Calculated properties

Calculations on NaAg2Cu3Cl6 in P31m with PBE+rVV10L (remark: doubtful: it includes the strain energy of another functional's geometry) yield a formation energy per atom of -0.65 eV atom⁻¹.
Calculations on ThCoSn in P-62m with r2SCAN yield a formation energy per atom of -0.45 eV atom⁻¹.
With LAK, we obtain for GeSb₂Se₄ in R3m, #160 (remark: doubtful: it includes the strain energy of another functional's geometry) a formation energy per atom of -0.11 eV atom⁻¹.
With LDA, we obtain for Rb2SnF6 in P-3m1 (remark: doubtful: it includes the strain energy of another functional's geometry) a formation energy per atom of -2.95 eV atom⁻¹.
Calculations on TiTaC in P3m1, #156 with r2SCAN yield a formation energy per atom of -0.72 eV atom⁻¹.
Calculations on SnHfO₃ in R3̄, #148 with LDA (remark: doubtful: it includes the strain energy of another functional's geometry) yield a formation energy per atom of -2.86 eV atom⁻¹.
Calculations on ordered Mg₀.₂₅Zn₀.₁₂₅Cd₀.₆₂₅O in Cm, #8 with r2SCAN yield a formation energy per atom of -1.67 eV atom⁻¹.
With PBEsol+D3(BJ), we obtain for Al₂GaB₃N₃As₃ in P6̄2m, #189 a formation energy per atom of -0.03 eV atom⁻¹.
Calculations on a two-dimensional (2D) nanosheet of ordered W₀.₅Mo₀.₅O₃ in Pm, #6 (1-layer-thick film) with r2SCAN+rVV10 (remark: doubtful: it includes the strain energy of another functional's geometry) yield a formation energy per atom of -2.12 eV atom⁻¹.
With MS2, we obtain for ordered InP₀.₇₅As₀.₁₂₅Sb₀.₁₂₅ in Cm, #8 (remark: doubtful: it includes the strain energy of another functional's geometry) a formation energy per atom of -0.20 eV atom⁻¹.
Calculations on Ta₂NbSb in Ama2, #40 with LAK yield a formation energy per atom of -0.20 eV atom⁻¹.
With MACE-MPA-0 (machine-learned potential), we obtain for Ta₁₂Ga₃Ge in Fm3̄, #202 a formation energy per atom of -0.16 eV atom⁻¹.